## MoZr7N8 [Fm-3m, cubic]
DFT-r2SCAN results
bulk modulus B_0: 269 GPa

## Ti3Si [P4_2/n, tetragonal]
DFT-r2SCAN results
bulk modulus B_0: 133 GPa

## Ni16Pt16Ge6Si24BAs [P1]
DFT-r2SCAN results
bulk modulus B_0: 175 GPa

## MnTi2O6 [P21/c]
DFT-r2SCAN results
bulk modulus B_0: 235 GPa

## TiZrSr2N4 [P4/nmm, tetragonal]
DFT-r2SCAN results
bulk modulus B_0: 123 GPa

## Sc3B4Br [P-6m2, hexagonal]
DFT-r2SCAN results
bulk modulus B_0: 134 GPa

## LaHf2NbN4 [R-3m]
DFT-PBEsol results
bulk modulus B_0: 240 GPa

## BaPb9W10O40 [I-4]
DFT-r2SCAN results
bulk modulus B_0: 74 GPa

## Be4Zn2SeS5 [Cm, monoclinic]
r²SCAN+rVV10 results
bulk modulus B_0: 90 GPa

## K2LiLuH6 [Fm-3m]
DFT-r2SCAN results
bulk modulus B_0: 23 GPa

## MgIn3 [Pm-3m]
r²SCAN+rVV10 results
bulk modulus B_0: 48 GPa

## Cu2AgAsTe4 [I-42m, tetragonal]
DFT-r2SCAN results
bulk modulus B_0: 52 GPa